Calculated properties

compound & space group & system & method & remark & result \\
\hline
the gas-phase abstraction Pt(CH3)2(cod) + H → Pt(CH2)(CH3)(cod) + H2 & - & cod: 1,5-cyclooctadiene & PBE0-D3(BJ)//ωB97X-D3(BJ) & the same calculation in ωB97M-V missed its lab check on activation energies & activation enthalpy at 298 K (from separated reactants, doublet path) 9.0 kJ/mol \\
HCOOH* dissociation to COOH* + H* at the (10$\bar{1}$1) surface of ruthenium & - & - & RPBE//rev-vdW-DF2 & not checked against measurements & reaction energy (each species adsorbed separately) -0.85 eV \\
baddeleyite-type HfO$_{2}$ & - & interstitial nitrogen atom ($\mathrm{N_{i}}$), total magnetic moment 0 μB for q = +1 and 1 μB for q = 0, metastable configuration at q = 0 & r²SCAN & this method missed its lab check & transition level above valence band (+1/0) 1.88 eV; transition level below conduction band (+1/0) 2.70 eV \\
β-Ga$_{2}$O$_{3}$ & C2/m, #12 & complex formed by gallium-site indium and a vacancy on the gallium sublattice ($\mathrm{In_{Ga}}$–$\mathrm{V_{Ga}}$), lowest formation energy configuration for each q & HSE06 & the supercell may bias an open shell's anisotropy; not checked against measurements & slope of the formation energy with tensile biaxial strain in the (001) plane (charge -1, Fermi level at the valence band top) -2 meV/%; slope of the formation energy with tensile strain under uniaxial stress along [100] (charge -1, Fermi level at the valence band top) -30 meV/% \\